Simulation summary

Q: What does MN12-SX give for C6H3F3 (C2/c) (pressurized to 3 GPa)?
A: The computed minimum direct energy gap is 5.532 eV.

Task: estimate the rev-vdW-DF2 result for Hf3SnS5Te3 (P3m1).
Answer: mass density 6.538 g/cm3, average nearest-neighbor distance ⟨d_NN⟩ 2.650 Å, a-axis length 3.747 Å, c lattice constant 25.01 Å and mean distance between the tin site and the 3 closest atoms 2.620 Å

Q: What does optPBE-vdW give for Ba2Zn7Ga (P-4m2)?
A: The E_form is -0.28 eV atom⁻¹.

Task: estimate the evGW0@r2SCAN result for In2PbF4 (I4/mmm).
Answer: energy at which optical absorption first reaches 10 per micrometre 3.572 eV, R at 589 nm 15.56 %, refractive index at 589 nm 2.303, k at 589 nm 0.000, refractive index at 193 nm 1.281 and k at 193 nm 1.264

Q: What does MACE-MPA-0 (machine-learned potential) give for Cd5BeS3Te3 (Cm)?
A: The G_VRH is 15.14 GPa, the polycrystalline Young's modulus (Hill) is 40.59 GPa, the polycrystalline Poisson's ratio ν (Hill average) is 0.341, the longitudinal wave velocity of the polycrystalline aggregate is 3.502 km s⁻¹, the polycrystalline shear wave velocity is 1.722 km s⁻¹ and the θ_D from elastic constants is 188.5 K.

Q: What does HSE06 give for 2H-ScCuO2 (P63/mmc) ([1-100]–[11-20] shear strain: +1.2%)?
A: The computed band gap E_g is 3.70 eV.
In the lab, unstrained ScCuO2 (phase not stated) shows an optical gap of 3.3 eV.

Q: What does LDA give for Cs3SbBr6 (Fm-3m) (remark: doubtful: it includes the strain energy of another functional's geometry)?
A: The E_form is -1.54 eV atom⁻¹.

Task: estimate the r2SCAN+D3(BJ) result for C5H5NO3S (P21/c).
Answer: minimum optical phonon frequency ω_min at the Γ point (imaginary modes negative) 19.55 cm^-1